Simulation summary

[r2SCAN+rVV10] Bi3Pd4MgSr2 (P-4m2, no. 115): σ_abs/V for a small spherical nanoparticle in water at λ = 400–700 nm = 26 μm²/μm³, σ_abs/V for a small spherical nanoparticle in water at λ = 700–1350 nm = 7.6 μm²/μm³
[DFT-r2SCAN] WCrRuPt (Pmmm): σ_abs/V for a small spherical nanoparticle in water at λ = 400–700 nm = 8.6 μm²/μm³, σ_abs/V for a small spherical nanoparticle in water at λ = 700–1350 nm = 2.6 μm²/μm³
[DFT-r2SCAN] Pd5LaSi2 (Immm, no. 71): σ_abs/V for a small spherical nanoparticle in water at λ = 400–700 nm = 19 μm²/μm³, σ_abs/V for a small spherical nanoparticle in water at λ = 700–1350 nm = 5.1 μm²/μm³
[DFT-r2SCAN] Sr2Ni3Zn2 (C2/m): σ_abs/V for a small spherical nanoparticle in water at λ = 400–700 nm = 20 μm²/μm³, σ_abs/V for a small spherical nanoparticle in water at λ = 700–1350 nm = 5.5 μm²/μm³
[DFT-r2SCAN] NbIr2Si (Cmcm, no. 63): σ_abs/V for a small spherical nanoparticle in water at λ = 400–700 nm = 9.1 μm²/μm³, σ_abs/V for a small spherical nanoparticle in water at λ = 700–1350 nm = 3.0 μm²/μm³
[DFT-r2SCAN] Ir2CrV (P4/mmm, no. 123): σ_abs/V for a small spherical nanoparticle in water at λ = 400–700 nm = 8.3 μm²/μm³, σ_abs/V for a small spherical nanoparticle in water at λ = 700–1350 nm = 2.6 μm²/μm³
[DFT-r2SCAN] Al6Sc5Y (Immm, no. 71): σ_abs/V for a small spherical nanoparticle in water at λ = 400–700 nm = 14 μm²/μm³, σ_abs/V for a small spherical nanoparticle in water at λ = 700–1350 nm = 3.0 μm²/μm³
[DFT-r2SCAN] Zn3Cu2Ca3 (Cmcm, no. 63): σ_abs/V for a small spherical nanoparticle in water at λ = 400–700 nm = 28 μm²/μm³, σ_abs/V for a small spherical nanoparticle in water at λ = 700–1350 nm = 4.0 μm²/μm³